Calculated properties

crystal; system; theory; remark; result
reaction AlH(Cp)* → AlH* + (Cp)* on Al-terminated θ-CuAl2(001); -; rev-vdW-DF2; -; "aluminum-carbon distance in the activated complex (bond being broken) 2.65 Å; abs(ν_imag) at the TS, rigid slab 25 cm-1; total net Bader charge of the adsorbed species in the TS geometry -0.72 e; ΔE_ZPE‡ for the forward reaction -0.06 eV"
aqueous conversion of [Fe(CN)2(H2O)4]⁺ (octahedral, sextet, ligand bound by 2 C) to [Fe(CN)(HCN)(OH)(H2O)3]⁺ (octahedral, sextet, ligand bound by 1 C and 1 N, protonated at C); "balanced by liquid water; ligand, in any protonation state: cyanide"; ωB97M-V/SMD//B3LYP-D4 with 12 explicit outer waters and a learned potential's vibrations; "not checked against measurements; unsure by about 10 kJ/mol"; standard Gibbs energy change at 25 °C 21.0 kJ/mol